Compound	Symmetry	Case	Method	Remark	Result
TiNb2Al9 intermetallic	C2/m	-	r2SCAN+rVV10	-	D(E) averaged from about 0.4 eV below to about 0.4 eV above EF 0.257 states/eV per atom
molybdenum rhenium sulfide Mo3ReS8	Imm2	substitutional Sb impurity at the S site (Sb_S) (site 2 of 4), 6.25% Sb	PBE+D3(BJ)	doubtful	D(E) averaged from about 0.4 eV below to about 0.4 eV above EF 0.149 states/eV per atom
Si4Ge3C	P-43m	-	GFN1-xTB (tight binding)	-	D(E) averaged from about 0.4 eV below to about 0.4 eV above EF 0.168 states/eV per atom; highest Γ-point phonon frequency of the simulation cell 428.6 cm-1; energy relative to the composition-weighted average of SiGe and SiC in their F-43m forms 138.2 meV/atom
ordered Ta0.5Nb0.5N	Pmm2	substitutional O impurity at the N site (O_N) (site 2 of 4), 1 in 12	PBE	-	D(E) averaged from about 0.4 eV below to about 0.4 eV above EF 0.104 states/eV per atom